Calculated properties

ligand-exchange pathway from TaF5 + AlI3 to TaF4I + AlFI2 in the gas phase / collision-limit rate theory on CCSD(T)//ωB97X-D3(BJ) (remark: not checked against measurements; no saddle was found, and the real rate may be far lower) / upper limit to log₁₀ k at 100 °C (high-pressure limit, k in cm³ molecule⁻¹ s⁻¹) -10.6 / upper limit to log₁₀ k at 200 °C (high-pressure limit, k in cm³ molecule⁻¹ s⁻¹) -10.3 / upper limit to log₁₀ k at 300 °C (high-pressure limit, k in cm³ molecule⁻¹ s⁻¹) -10.0 / upper limit to log₁₀ k at 400 °C (high-pressure limit, k in cm³ molecule⁻¹ s⁻¹) -9.9
formation of Al(SiCl3)Cl2 from AlCl3 and SiCl2 via gas-phase insertion / collision-limit rate theory on ωB97M-V//ωB97X-D3(BJ) (remark: this method missed its lab check on rates; no saddle was found, and the real rate may be far lower; may be far slower at low pressure) / upper limit to log₁₀ k at 100 °C (high-pressure limit, k in cm³ molecule⁻¹ s⁻¹) -9.5 / upper limit to log₁₀ k at 200 °C (high-pressure limit, k in cm³ molecule⁻¹ s⁻¹) -9.5 / upper limit to log₁₀ k at 300 °C (high-pressure limit, k in cm³ molecule⁻¹ s⁻¹) -9.5 / upper limit to log₁₀ k at 400 °C (high-pressure limit, k in cm³ molecule⁻¹ s⁻¹) -9.5
ligand-exchange pathway from IrH(CO)4 + AlCl3 to IrCl(CO)4 + AlHCl2 in the gas phase / collision-limit rate theory on CCSD(T)//ωB97X-D3(BJ) (remark: not checked against measurements; no saddle was found, and the real rate may be far lower; one step's saddle wasn't found in DFT) / upper limit to log₁₀ k at 100 °C (high-pressure limit, k in cm³ molecule⁻¹ s⁻¹) -30.4 / upper limit to log₁₀ k at 200 °C (high-pressure limit, k in cm³ molecule⁻¹ s⁻¹) -25.9 / upper limit to log₁₀ k at 300 °C (high-pressure limit, k in cm³ molecule⁻¹ s⁻¹) -22.9 / upper limit to log₁₀ k at 400 °C (high-pressure limit, k in cm³ molecule⁻¹ s⁻¹) -20.8
the gas-phase protolysis Al(CH3CH(CH3)O)(CH3)2 + N2H4 → Al(NH2NH)(CH3)2 + CH3CH(CH3)OH / collision-limit rate theory on ωB97M-V//ωB97X-D3(BJ) (remark: this method missed its lab check on rates; no saddle was found, and the real rate may be far lower) / upper limit to log₁₀ k at 100 °C (high-pressure limit, k in cm³ molecule⁻¹ s⁻¹) -15.8 / upper limit to log₁₀ k at 200 °C (high-pressure limit, k in cm³ molecule⁻¹ s⁻¹) -14.3 / upper limit to log₁₀ k at 300 °C (high-pressure limit, k in cm³ molecule⁻¹ s⁻¹) -13.2 / upper limit to log₁₀ k at 400 °C (high-pressure limit, k in cm³ molecule⁻¹ s⁻¹) -12.5
gas-phase ligand exchange TiCpCl3 + BH3 → TiHCpCl2 + BH2Cl / collision-limit rate theory on PBE0-D3(BJ)//ωB97X-D3(BJ) (remark: not checked against measurements; no saddle was found, and the real rate may be far lower) / upper limit to log₁₀ k at 100 °C (high-pressure limit, k in cm³ molecule⁻¹ s⁻¹) -16.2 / upper limit to log₁₀ k at 200 °C (high-pressure limit, k in cm³ molecule⁻¹ s⁻¹) -14.7 / upper limit to log₁₀ k at 300 °C (high-pressure limit, k in cm³ molecule⁻¹ s⁻¹) -13.7 / upper limit to log₁₀ k at 400 °C (high-pressure limit, k in cm³ molecule⁻¹ s⁻¹) -13.0
the gas-phase ligand exchange RuF5 + AlH(CH3)2 → RuHF4 + Al(CH3)2F / collision theory for hard spheres 5 Å across (remark: not checked against measurements; no saddle was found, and the real rate may be far lower; the pair may be trapped as a complex) / upper limit to log₁₀ k at 100 °C (high-pressure limit, k in cm³ molecule⁻¹ s⁻¹) -9.5 / upper limit to log₁₀ k at 200 °C (high-pressure limit, k in cm³ molecule⁻¹ s⁻¹) -9.4 / upper limit to log₁₀ k at 300 °C (high-pressure limit, k in cm³ molecule⁻¹ s⁻¹) -9.4 / upper limit to log₁₀ k at 400 °C (high-pressure limit, k in cm³ molecule⁻¹ s⁻¹) -9.4
gas-phase ligand exchange via proton transfer ScCl3 + HN(CH3)2 → Sc(N(CH3)2)Cl2 + HCl / collision-limit rate theory on PBE0-D3(BJ)//ωB97X-D3(BJ) (remark: the same calculation in ωB97M-V missed its lab check on rates; no saddle was found, and the real rate may be far lower; the pair may be trapped as a complex) / upper limit to log₁₀ k at 100 °C (high-pressure limit, k in cm³ molecule⁻¹ s⁻¹) -21.2 / upper limit to log₁₀ k at 200 °C (high-pressure limit, k in cm³ molecule⁻¹ s⁻¹) -18.8 / upper limit to log₁₀ k at 300 °C (high-pressure limit, k in cm³ molecule⁻¹ s⁻¹) -17.3 / upper limit to log₁₀ k at 400 °C (high-pressure limit, k in cm³ molecule⁻¹ s⁻¹) -16.2
gas-phase reaction Al(CH3CH(CH3)O)(CH3)2 + Si(OH)(OSiH3)3 → Al(CH3)2(OH) + Si(OSiH3)3(OCH(CH3)2), second reactant: a molecular model of a lone silanol; surface modeled: silica / collision-limit rate theory on ωB97M-V//ωB97X-D3(BJ) (remark: not checked against measurements; no saddle was found, and the real rate may be far lower) / upper limit to log₁₀ k at 100 °C (high-pressure limit, k in cm³ molecule⁻¹ s⁻¹) -9.9 / upper limit to log₁₀ k at 200 °C (high-pressure limit, k in cm³ molecule⁻¹ s⁻¹) -10.0 / upper limit to log₁₀ k at 300 °C (high-pressure limit, k in cm³ molecule⁻¹ s⁻¹) -10.0 / upper limit to log₁₀ k at 400 °C (high-pressure limit, k in cm³ molecule⁻¹ s⁻¹) -10.1
formation of TiCl2 and HCl from TiCl3 and a free H atom via gas-phase abstraction / collision-limit rate theory on CCSD(T)//ωB97X-D3(BJ) (remark: not checked against measurements; no saddle was found, and the real rate may be far lower; one step's saddle wasn't found in DFT) / upper limit to log₁₀ k at 100 °C (high-pressure limit, k in cm³ molecule⁻¹ s⁻¹) -8.9 / upper limit to log₁₀ k at 200 °C (high-pressure limit, k in cm³ molecule⁻¹ s⁻¹) -8.8 / upper limit to log₁₀ k at 300 °C (high-pressure limit, k in cm³ molecule⁻¹ s⁻¹) -8.7 / upper limit to log₁₀ k at 400 °C (high-pressure limit, k in cm³ molecule⁻¹ s⁻¹) -8.7
ligand-exchange pathway from InF3 + AlH(CH3)2 to InHF2 + Al(CH3)2F in the gas phase / collision theory for hard spheres 5 Å across (remark: not checked against measurements; no saddle was found, and the real rate may be far lower; one step's saddle wasn't found in DFT; the pair may be trapped as a complex) / upper limit to log₁₀ k at 100 °C (high-pressure limit, k in cm³ molecule⁻¹ s⁻¹) -9.5 / upper limit to log₁₀ k at 200 °C (high-pressure limit, k in cm³ molecule⁻¹ s⁻¹) -9.4 / upper limit to log₁₀ k at 300 °C (high-pressure limit, k in cm³ molecule⁻¹ s⁻¹) -9.4 / upper limit to log₁₀ k at 400 °C (high-pressure limit, k in cm³ molecule⁻¹ s⁻¹) -9.3
the gas-phase ligand exchange Ni(CH2CHCH2)Cp + AlI3 → NiCpI + Al(CH2CHCH2)I2 / collision-limit rate theory on CCSD(T)//ωB97X-D3(BJ) (remark: not checked against measurements; no saddle was found, and the real rate may be far lower; a large T1 diagnostic; needs a change of spin, so may be far slower) / decadic logarithm of an upper limit on the high-pressure rate constant k∞ (cm³ molecule⁻¹ s⁻¹) on the triplet potential energy surface at 100 °C -20.3 / decadic logarithm of an upper limit on the high-pressure rate constant k∞ (cm³ molecule⁻¹ s⁻¹) on the triplet potential energy surface at 200 °C -17.7 / decadic logarithm of an upper limit on the high-pressure rate constant k∞ (cm³ molecule⁻¹ s⁻¹) on the triplet potential energy surface at 300 °C -16.0 / decadic logarithm of an upper limit on the high-pressure rate constant k∞ (cm³ molecule⁻¹ s⁻¹) on the triplet potential energy surface at 400 °C -14.8
ligand-exchange pathway from TiF4 + AlH(CH3)2 to TiHF3 + Al(CH3)2F in the gas phase / collision-limit rate theory on r2SCAN-D4//ωB97X-D3(BJ) (remark: not checked against measurements; no saddle was found, and the real rate may be far lower) / upper limit to log₁₀ k at 100 °C (high-pressure limit, k in cm³ molecule⁻¹ s⁻¹) -10.4 / upper limit to log₁₀ k at 200 °C (high-pressure limit, k in cm³ molecule⁻¹ s⁻¹) -10.1 / upper limit to log₁₀ k at 300 °C (high-pressure limit, k in cm³ molecule⁻¹ s⁻¹) -9.9 / upper limit to log₁₀ k at 400 °C (high-pressure limit, k in cm³ molecule⁻¹ s⁻¹) -9.7
formation of CoH(CH2CHCH2)(SiHCl2)(CO)2 from Co(CH2CHCH2)(CO)2 and SiH2Cl2 by gas-phase oxidative addition / collision-limit rate theory on PBE0-D3(BJ)//ωB97X-D3(BJ) (remark: the same calculation in ωB97M-V missed its lab check on rates; no saddle was found, and the real rate may be far lower; a species has a lower, rearranged form; may be far slower at low pressure; the bond is only partly broken in the product) / upper limit to log₁₀ k at 100 °C (high-pressure limit, k in cm³ molecule⁻¹ s⁻¹) -9.6 / upper limit to log₁₀ k at 200 °C (high-pressure limit, k in cm³ molecule⁻¹ s⁻¹) -10.2 / upper limit to log₁₀ k at 300 °C (high-pressure limit, k in cm³ molecule⁻¹ s⁻¹) -11.0 / upper limit to log₁₀ k at 400 °C (high-pressure limit, k in cm³ molecule⁻¹ s⁻¹) -11.5
formation of Y(SiH2Cl)Cl2 from YCl3 and SiH2 via gas-phase insertion / collision theory for hard spheres 5 Å across (remark: not checked against measurements; no saddle was found, and the real rate may be far lower; may be far slower at low pressure) / upper limit to log₁₀ k at 100 °C (high-pressure limit, k in cm³ molecule⁻¹ s⁻¹) -9.4 / upper limit to log₁₀ k at 200 °C (high-pressure limit, k in cm³ molecule⁻¹ s⁻¹) -9.3 / upper limit to log₁₀ k at 300 °C (high-pressure limit, k in cm³ molecule⁻¹ s⁻¹) -9.3 / upper limit to log₁₀ k at 400 °C (high-pressure limit, k in cm³ molecule⁻¹ s⁻¹) -9.2
ligand-exchange pathway from ZrF4 + Al(C2H5)3 to Zr(C2H5)F3 + Al(C2H5)2F in the gas phase / collision-limit rate theory on ωB97M-V//ωB97X-D3(BJ) (remark: not checked against measurements; no saddle was found, and the real rate may be far lower; the pair may be trapped as a complex) / upper limit to log₁₀ k at 100 °C (high-pressure limit, k in cm³ molecule⁻¹ s⁻¹) -10.2 / upper limit to log₁₀ k at 200 °C (high-pressure limit, k in cm³ molecule⁻¹ s⁻¹) -9.8 / upper limit to log₁₀ k at 300 °C (high-pressure limit, k in cm³ molecule⁻¹ s⁻¹) -9.7 / upper limit to log₁₀ k at 400 °C (high-pressure limit, k in cm³ molecule⁻¹ s⁻¹) -9.6
gas-phase ligand exchange SiH3N(CH3)2 + AlI3 → SiH3I + Al(N(CH3)2)I2 / collision-limit rate theory on ωB97M-V//ωB97X-D3(BJ) (remark: not checked against measurements; no saddle was found, and the real rate may be far lower; the pair may be trapped as a complex) / upper limit to log₁₀ k at 100 °C (high-pressure limit, k in cm³ molecule⁻¹ s⁻¹) -11.9 / upper limit to log₁₀ k at 200 °C (high-pressure limit, k in cm³ molecule⁻¹ s⁻¹) -11.5 / upper limit to log₁₀ k at 300 °C (high-pressure limit, k in cm³ molecule⁻¹ s⁻¹) -11.2 / upper limit to log₁₀ k at 400 °C (high-pressure limit, k in cm³ molecule⁻¹ s⁻¹) -11.0